Calculated properties

r2SCAN meta-GGA predicts that Ca6 Ge2 O1 (Fm-3m, cubic) has a distance between the nearest calcium and oxygen atoms of 2.35 Å and a distance between the nearest calcium and germanium atoms of 3.38 Å.

r2SCAN meta-GGA gives WNi14Ge (P4/mmm) a principal EFG component V_zz at the W site of -5.59 ×10²¹ V/m², a tungsten electric field gradient (EFG) asymmetry parameter of 0.00, a principal EFG component V_zz at the Ge site of -1.14 ×10²¹ V/m², a germanium electric field gradient (EFG) asymmetry parameter of 0.00, a magnitude of the Ge quadrupole coupling constant of 5.42 MHz and a highest pure quadrupole resonance frequency of germanium of 0.903 MHz.

r2SCAN+rVV10 predicts that C12H14BiBr5N2 (P21/c, monoclinic) has a 11 component of the elastic stiffness tensor in Voigt notation of 36.5 GPa, a 12 component of the elastic stiffness tensor in Voigt notation of 14.4 GPa, a 13 component of the elastic stiffness tensor in Voigt notation of 12.2 GPa, a 22 component of the elastic stiffness tensor in Voigt notation of 33.0 GPa, a 23 component of the elastic stiffness tensor in Voigt notation of 12.9 GPa and a 33 component of the elastic stiffness tensor in Voigt notation of 14.2 GPa.

r2SCAN meta-GGA predicts that Au4 Bi1 In2 (C2/c, monoclinic) has a mean Bader effective charge Q_B of Au of -0.53 e, a mean Bader effective charge Q_B of In of 0.77 e and a mean Bader effective charge Q_B of Bi of 0.57 e.

r2SCAN meta-GGA gives MAB phase Mn2AlB2 a magnetic moment per atom of 0.00 μ_B/atom.

r2SCAN meta-GGA gives Ca3 Cu1 In3 Sn2 (P-62m, hexagonal) a calculated band gap E_g of 0.00 eV.

r2SCAN+rVV10 predicts that KBaTaS4 (P21/m) has a hole effective mass along b of 0.65 mₑ, a m_h* along [10−1] of 2.3 mₑ and an effective hole mass 11° away from the [101] direction of 12 mₑ.

r2SCAN meta-GGA predicts that Au1 Rh4 Ti3 (P4/mmm, tetragonal) has a free-carrier plasma energy without interband screening of 3.04 eV, a smallest principal Drude plasma energy ħω_p of 2.42 eV, a lowest volume plasmon energy E_p of 10.14 eV, a solar absorptivity of the opaque material of 41 %, a VLT (10 nm film) of 14 % and a spectral width of the hyperbolic regime of 0.00 eV.

HSE06 hybrid DFT predicts that MnPa2S6 (Pnnm) has a calculated smallest direct gap of 1.96 eV and a bandgap calculated with spin–orbit coupling (SOC) of 1.82 eV.

r2SCAN meta-GGA gives Ba1 Rh1 Sn2 (Cmcm, orthorhombic) an avg. Im ε_inter for λ from 800 to 2500 nm of 23.

r2SCAN meta-GGA gives V7Al (Cmmm) a nearest-neighbour V–V distance of 2.47 Å and a distance between the nearest vanadium and aluminum atoms of 2.63 Å.

r2SCAN meta-GGA gives C1 N1 Zr2 (P4/mmm, tetragonal) an interband part of Im ε(ω) at a photon energy of 0.5 eV of 23, an interband part of Im ε(ω) at a photon energy of 0.75 eV of 17, an interband part of Im ε(ω) at a photon energy of 1 eV of 11, an interband part of Im ε(ω) at a photon energy of 1.25 eV of 6.2, an interband part of Im ε(ω) at a photon energy of 1.5 eV of 4.2 and an interband part of Im ε(ω) at a photon energy of 2 eV of 3.5.